Relaxed structures from a DFT study of these cases:
- a bilayer of GaSe-type Ga2SSe (Se-Ga-Ga-S from the bottom) on GaSe-type Ga2SSe (S-Ga-Ga-Se from the bottom) in AbbA BccB stacking; sites lettered from the bottom, anions in capitals
- a bilayer of GaSe-type Ga2SSe (Se-Ga-Ga-S from the bottom) on GaSe-type Ga2SSe (S-Ga-Ga-Se from the bottom) midway between AbbA BccB and AbbA CaaC stacking; sites lettered from the bottom, anions in capitals
- a bilayer of GaSe-type Ga2SSe (Se-Ga-Ga-S from the bottom) on GaSe-type Ga2SSe (S-Ga-Ga-Se from the bottom) in AbbA AbbA stacking; sites lettered from the bottom, anions in capitals
- a bilayer of GaSe-type Ga2SSe (Se-Ga-Ga-S from the bottom) on GaSe-type Ga2SSe (S-Ga-Ga-Se from the bottom) sliding from AbbA BccB to AbbA CaaC stacking; sites lettered from the bottom, anions in capitals
- a bilayer of GaSe-type Ga2SSe (Se-Ga-Ga-S from the bottom) on GaSe-type Ga2SSe (S-Ga-Ga-Se from the bottom) with its upper layer shifted 1/6 of the cell's long diagonal from AbbA AbbA stacking; sites lettered from the bottom, anions in capitals
- a bilayer of GaSe-type Ga2SSe (Se-Ga-Ga-S from the bottom) on GaSe-type Ga2SSe (S-Ga-Ga-Se from the bottom) with its upper layer shifted 5/12 of the cell's long diagonal from AbbA AbbA stacking; sites lettered from the bottom, anions in capitals

They can include metastable forms, forms that only their symmetry keeps from distorting, and reference structures, such as a clean host or a free molecule. Many lattices were held, and may come from another functional.

A free-standing sheet (4 Ga, 2 S and 2 Se atoms), relaxed in r2SCAN+rVV10:
8
Lattice="3.1732 -1.8321 0 3.1732 1.8321 0 0 0 27" pbc="T T F"
S 0 0 6.857
Ga 2.115 0 7.893
Ga 2.115 0 10.327
Se 0 0 11.53
Se 0 0 15.47
Ga 2.115 0 16.673
Ga 2.115 0 19.107
S 0 0 20.143

A free-standing sheet (4 Ga, 2 S and 2 Se atoms), relaxed in r2SCAN+rVV10 with the layers' lateral shift held:
8
Lattice="3.1732 -1.8321 0 3.1732 1.8321 0 0 0 27" pbc="T T F"
S 0.011 0 6.985
Ga 2.126 0 8.021
Ga 2.106 0 10.455
Se 6.334 0 11.658
Se 1.07 0 15.342
Ga 3.182 0 16.545
Ga 3.162 0 18.979
S 1.047 0 20.015

A free-standing sheet (4 Ga, 2 S and 2 Se atoms), relaxed in r2SCAN+rVV10:
8
Lattice="3.1732 -1.8321 0 3.1732 1.8321 0 0 0 27" pbc="T T F"
S 0 0 7.157
Ga 2.115 0 8.193
Ga 2.115 0 10.627
Se 0 0 11.829
Se 2.115 0 15.171
Ga 4.231 0 16.372
Ga 4.231 0 18.807
S 2.115 0 19.843

A free-standing sheet (4 Ga, 2 S and 2 Se atoms), relaxed in r2SCAN+rVV10 with the layers' lateral shift held:
8
Lattice="3.1732 -1.8321 0 3.1732 1.8321 0 0 0 27" pbc="T T F"
S 6.341 0 7.126
Ga 2.109 0 8.162
Ga 2.121 0 10.597
Se 0.006 0 11.799
Se 2.64 0 15.201
Ga 4.758 0 16.403
Ga 4.763 0 18.838
S 2.647 0 19.874

A free-standing sheet (4 Ga, 2 S and 2 Se atoms), relaxed in r2SCAN+rVV10 with the layers' lateral shift held:
8
Lattice="3.1732 -1.8321 0 3.1732 1.8321 0 0 0 27" pbc="T T F"
S 6.344 0 7.109
Ga 2.113 0 8.145
Ga 2.119 0 10.58
Se 0.001 0 11.782
Se 3.175 0 15.218
Ga 5.292 0 16.42
Ga 5.286 0 18.855
S 3.171 0 19.891

A free-standing sheet (4 Ga, 2 S and 2 Se atoms), relaxed in rev-vdW-DF2:
8
Lattice="3.1979 -1.8463 0 3.1979 1.8463 0 0 0 27" pbc="T T F"
S 0 0 6.849
Ga 2.132 0 7.9
Ga 2.132 0 10.352
Se 0 0 11.576
Se 0 0 15.424
Ga 2.132 0 16.648
Ga 2.132 0 19.1
S 0 0 20.151

A free-standing sheet (4 Ga, 2 S and 2 Se atoms), relaxed in rev-vdW-DF2 with the layers' lateral shift held:
8
Lattice="3.1979 -1.8463 0 3.1979 1.8463 0 0 0 27" pbc="T T F"
S 0.011 0 6.973
Ga 2.143 0 8.024
Ga 2.123 0 10.476
Se 6.383 0 11.7
Se 1.078 0 15.3
Ga 3.206 0 16.524
Ga 3.188 0 18.976
S 1.056 0 20.027

A free-standing sheet (4 Ga, 2 S and 2 Se atoms), relaxed in rev-vdW-DF2:
8
Lattice="3.1979 -1.8463 0 3.1979 1.8463 0 0 0 27" pbc="T T F"
S 0 0 7.15
Ga 2.132 0 8.201
Ga 2.132 0 10.653
Se 0 0 11.878
Se 2.132 0 15.123
Ga 4.264 0 16.346
Ga 4.264 0 18.799
S 2.132 0 19.849

A free-standing sheet (4 Ga, 2 S and 2 Se atoms), relaxed in rev-vdW-DF2 with the layers' lateral shift held:
8
Lattice="3.1979 -1.8463 0 3.1979 1.8463 0 0 0 27" pbc="T T F"
S 6.39 0 7.117
Ga 2.126 0 8.168
Ga 2.137 0 10.62
Se 0.006 0 11.845
Se 2.66 0 15.156
Ga 4.795 0 16.379
Ga 4.8 0 18.832
S 2.668 0 19.883

A free-standing sheet (4 Ga, 2 S and 2 Se atoms), relaxed in rev-vdW-DF2 with the layers' lateral shift held:
8
Lattice="3.1979 -1.8463 0 3.1979 1.8463 0 0 0 27" pbc="T T F"
S 6.394 0 7.095
Ga 2.13 0 8.146
Ga 2.135 0 10.598
Se 0.001 0 11.823
Se 3.199 0 15.177
Ga 5.333 0 16.402
Ga 5.328 0 18.854
S 3.196 0 19.905

A free-standing sheet (4 Ga, 2 S and 2 Se atoms), relaxed in optB86b-vdW:
8
Lattice="3.1901 -1.8418 0 3.1901 1.8418 0 0 0 27" pbc="T T F"
S 0 0 6.852
Ga 2.127 0 7.906
Ga 2.127 0 10.353
Se 0 0 11.581
Se 0 0 15.419
Ga 2.127 0 16.647
Ga 2.127 0 19.094
S 0 0 20.148

A free-standing sheet (4 Ga, 2 S and 2 Se atoms), relaxed in optB86b-vdW with the layers' lateral shift held:
8
Lattice="3.1901 -1.8418 0 3.1901 1.8418 0 0 0 27" pbc="T T F"
S 0.012 0 6.975
Ga 2.138 0 8.029
Ga 2.117 0 10.477
Se 6.367 0 11.704
Se 1.076 0 15.296
Ga 3.199 0 16.523
Ga 3.18 0 18.971
S 1.053 0 20.025

A free-standing sheet (4 Ga, 2 S and 2 Se atoms), relaxed in optB86b-vdW:
8
Lattice="3.1901 -1.8418 0 3.1901 1.8418 0 0 0 27" pbc="T T F"
S 0 0 7.148
Ga 2.127 0 8.202
Ga 2.127 0 10.65
Se 0 0 11.877
Se 2.127 0 15.124
Ga 4.254 0 16.35
Ga 4.254 0 18.798
S 2.127 0 19.852

A free-standing sheet (4 Ga, 2 S and 2 Se atoms), relaxed in optB86b-vdW with the layers' lateral shift held:
8
Lattice="3.1901 -1.8418 0 3.1901 1.8418 0 0 0 27" pbc="T T F"
S 6.374 0 7.118
Ga 2.121 0 8.172
Ga 2.132 0 10.62
Se 0.006 0 11.847
Se 2.654 0 15.154
Ga 4.783 0 16.38
Ga 4.788 0 18.828
S 2.662 0 19.882

A free-standing sheet (4 Ga, 2 S and 2 Se atoms), relaxed in optB86b-vdW with the layers' lateral shift held:
8
Lattice="3.1901 -1.8418 0 3.1901 1.8418 0 0 0 27" pbc="T T F"
S 6.378 0 7.094
Ga 2.124 0 8.148
Ga 2.13 0 10.596
Se 0.001 0 11.823
Se 3.191 0 15.177
Ga 5.32 0 16.404
Ga 5.315 0 18.852
S 3.188 0 19.906

A free-standing sheet (4 Ga, 2 S and 2 Se atoms), relaxed in LDA:
8
Lattice="3.1352 -1.8101 0 3.1352 1.8101 0 0 0 27" pbc="T T F"
S 0 0 6.933
Ga 2.09 0 7.974
Ga 2.09 0 10.38
Se 0 0 11.59
Se 0 0 15.41
Ga 2.09 0 16.62
Ga 2.09 0 19.026
S 0 0 20.067

A free-standing sheet (4 Ga, 2 S and 2 Se atoms), relaxed in LDA with the layers' lateral shift held:
8
Lattice="3.1352 -1.8101 0 3.1352 1.8101 0 0 0 27" pbc="T T F"
S 0.008 0 7.069
Ga 2.098 0 8.109
Ga 2.083 0 10.516
Se 6.261 0 11.725
Se 1.054 0 15.275
Ga 3.141 0 16.484
Ga 3.128 0 18.891
S 1.038 0 19.931

A free-standing sheet (4 Ga, 2 S and 2 Se atoms), relaxed in LDA:
8
Lattice="3.1352 -1.8101 0 3.1352 1.8101 0 0 0 27" pbc="T T F"
S 0 0 7.275
Ga 2.09 0 8.315
Ga 2.09 0 10.721
Se 0 0 11.931
Se 2.09 0 15.069
Ga 4.18 0 16.278
Ga 4.18 0 18.685
S 2.09 0 19.725

A free-standing sheet (4 Ga, 2 S and 2 Se atoms), relaxed in LDA with the layers' lateral shift held:
8
Lattice="3.1352 -1.8101 0 3.1352 1.8101 0 0 0 27" pbc="T T F"
S 6.265 0 7.231
Ga 2.085 0 8.271
Ga 2.095 0 10.677
Se 0.006 0 11.888
Se 2.609 0 15.113
Ga 4.701 0 16.322
Ga 4.705 0 18.729
S 2.615 0 19.769

A free-standing sheet (4 Ga, 2 S and 2 Se atoms), relaxed in LDA with the layers' lateral shift held:
8
Lattice="3.1352 -1.8101 0 3.1352 1.8101 0 0 0 27" pbc="T T F"
S 6.268 0 7.209
Ga 2.088 0 8.249
Ga 2.093 0 10.655
Se 0.002 0 11.865
Se 3.137 0 15.135
Ga 5.228 0 16.345
Ga 5.223 0 18.751
S 3.133 0 19.791

A free-standing sheet (4 Ga, 2 S and 2 Se atoms), relaxed in r2SCAN+rVV10 with the layers' lateral shift held:
8
Lattice="3.1732 -1.8321 0 3.1732 1.8321 0 0 0 27" pbc="T T F"
S 3.172 1.823 7.046
Ga 2.115 -0.009 8.082
Ga 2.117 0.007 10.517
Se 3.173 -1.822 11.719
Se 3.173 0.448 15.281
Ga 5.29 0.451 16.483
Ga 5.288 0.467 18.918
S 3.172 0.467 19.954
